- Ag$_{4}$Cd$_{2}$Al$_{3}$ in R$\bar{3}$m: PBEsol calculated E$_{gap}$ 0.00 eV
- YVRu$_{2}$(110) slab in Fm$\bar{3}$m: r2SCAN work function φ 3.54 eV
- ordered Ta$_{1.25}$Nb$_{0.75}$C in P2$_{1}$/m: r2SCAN bulk elastic modulus 260 GPa
- FeB in Cmcm: r2SCAN total magnetic moment per atom 0.96 μB/atom; vs measured: FeB (FeB type, Pnma): saturation moment per atom = 0.56 μB (bulk magnetic measurements)
- Li$_{17}$MnN$_{6}$ in Pmm2: r2SCAN heat of formation -0.40 eV per atom
- MnAuAlO$_{4}$ in P2/c: r2SCAN+U G-modulus 52 GPa, Young's modulus 137 GPa
- Hg$_{4}$Ti$_{2}$Te$_{3}$S(0001) slab in P3m1: r2SCAN γ$_{surf}$ 0.05 J m⁻²
- CaP$_{2}$O$_{6}$N$_{2}$H$_{6}$ in P$\bar{3}$: HSE06 calculated minimum direct band gap 7.41 eV